Computed values

Compound & Space group & Case & Functional & Remark & Result \\
\hline
MeOH adsorbed on Si(100)-(2×1), with one H on each dimer atom & - & coverage 0.85 per nm², intact & r2SCAN+rVV10 & - & d_min(O_ads···Si_surf), nonbonded 3.22 Å; largest C-O bond length change upon adsorption 0.004 Å; largest O-H bond length change upon adsorption 0.002 Å; largest C-H bond length change upon adsorption 0.000 Å \\
Cu & Fm-3m & pair of substitutional zirconium (replacing copper) and interstitial carbon atoms, 2.10 Å pair in a 108-site cell, 4 host atoms common to both first shells, C–Cu coordination number 5 & RPBE on rescaled r2SCAN geometries & not checked against measurements & binding energy of the complex (positive if association is favoured) 0.589 eV \\
Ir(111), with a quarter layer of O in fcc hollows (2×2) & - & Cl atom (bonded to Ir of the surface) of reacted SiMe3Cl (split into C3H9Si (on O) and Cl (on Ir)), coverage 0.98 per nm² & r2SCAN on r2SCAN+rVV10 geometries & other products may be lower & ground-state partial charge on Cl from Bader analysis -0.43 e; atoms-in-molecules (AIM) charge on Cl with the core vacancy present and its charge counted 0.04 e; screening electrons gained by the adsorbate with the core hole (Bader count, which overstates charge transfer) 0.54 \\
the reaction MoH* + H* → Mo* + H2* on Mo(110) & - & - & RPBE//rev-vdW-DF2 & only an estimate, as no saddle converged & activation energy relative to the separately adsorbed reactants 0.98 eV \\
4H-SiC(11-20) covered with hydrogen except at the reacting site & - & gain peak (mostly the Si-H stretch of SiH bonded to three C; the lower in wavenumber of 2 such) in the infrared difference spectrum (after less before, reacting groups only, field normal to the surface, 20 cm-1 line width) of the step SiH4(g) → SiH3* + H* (at two bonded surface atoms (bare Si and bare C)), 1.1 nm² supercell & r2SCAN+rVV10 & not checked against measurements; the product may have lower forms & IR band strength gained per cell, quoted for a single line with the same peak height 5.1 km/mol \\
the gas-phase reaction HfCl4 + B(OH)(OSiH3)2 → Hf(OB(OSiH3)2)Cl3 + HCl & - & second reactant: a molecular model of boron's hydroxyl; surface modeled: silica & transition-state theory with Eckart tunneling on ωB97M-V//ωB97X-D3(BJ) & not checked against measurements; another of the model's groups binds in the highest saddle, which may lie too low & log10 P_rxn (per collision, T = 100 °C, high-pressure limit) -5.7; log10 P_rxn (per collision, T = 200 °C, high-pressure limit) -5.8; log10 P_rxn (per collision, T = 300 °C, high-pressure limit) -5.8; log10 P_rxn (per collision, T = 400 °C, high-pressure limit) -5.8 \\
sapphire (Al2O3) & - & C(Al), charge +3, spin 1, about C1 symmetry, nucleus: Al with 6 O at 1.83 to 1.99 Å, 1.85 Å from the atom with the most spin & DD-PBE0 on HSE06 geometries & the sign means little, as η is near 1 & e²qQ/h of ²⁷Al -2.32 MHz \\
surface reaction SiBr3Cl(ads) → SiBr3(ads) + Cl(ads) on C49-TiSi2(021) with Si termination (lattice parameters a < c < b) & - & - & r2SCAN+rVV10//rev-vdW-DF2 & the same calculation in rev-vdW-DF2 missed its lab check & forward barrier Ea,fwd, referenced to the adsorbed reactant 0.70 eV; TS energy vs. gas-phase reactant 0.26 eV \\
gas-phase dissociative electron attachment e⁻ + EtNH2 → NHEt⁻ + H & - & parent molecule: ethylamine & PBE0-D3(BJ)//ωB97X-D3(BJ) & not checked against measurements & thermodynamic threshold energy at 0 K 3.64 eV \\
diffusion of the Sc vacancy along the Σ5 (310)[001] symmetric tilt grain boundary in L12 Al3Sc & - & - & RPBE & not checked against measurements & point-defect segregation energy from bulk Al3Sc (negative if exothermic) -0.34 eV \\
monoclinic ZrO2 & - & (H(i) + Al(Zr)) complex, charge -2, atom: Al with 5 O at 1.86 to 2.04 Å, part of the defect & r2SCAN & - & ground-state q_Bader(Al) 2.51 e \\
bare W(110) substrate & - & ordered monolayer of the alcohol C18H38O (R-OH → RO* + ½ H2, R = octadecyl), 3.54 × 10¹⁴ molecules/cm², 1 per cell & optB88-vdW on rev-vdW-DF2 geometries & not checked against measurements & energy of reaction per attached molecule starting from the unfunctionalised substrate and the gas (negative if downhill) -3.72 eV \\